KLaC2O6 (Cm), +3% biaxial strain in the (001) plane
functional: HSE06@PBE
remark: doubtful
calculated bandgap energy: 7.7 eV

Ti3C2Si (P6_3/mmc), -0.5% uniaxial strain along [1-100]
functional: r2SCAN
calculated bandgap energy: 0.0 eV
expt.: unstrained Ti3C2Si (P63/mmc): band gap 0 eV (a metal, no gap)

ZnBi2O6 (P4_2/mnm), +3% biaxial strain in the (001) plane
functional: LAK
calculated bandgap energy: 0.0 eV
expt.: ZnBi2O6 (P42/mnm): band gap 1.8 eV (approximate, n-type conductor)

LaAg2In (Fm-3m)
functional: RPBE
calculated bandgap energy: 0.0 eV

orthorhombic ZnGeN2, -0.5% biaxial strain in the (001) plane
functional: PBE0@PBE
calculated bandgap energy: 3.6 eV
expt.: unstrained ZnGeN2 (Pna21): band gap 3.3 eV (approximate value)

Ga2GeSiO7 (Cm)
functional: r2SCAN+D3(BJ)
calculated bandgap energy: 3.5 eV

AlBN2 (P3m1), +4.5% biaxial strain in the (0001) plane
functional: PW91
calculated bandgap energy: 4.2 eV

Hf2S2SeTe (P3m1)
functional: HSE06
calculated bandgap energy: 0.0 eV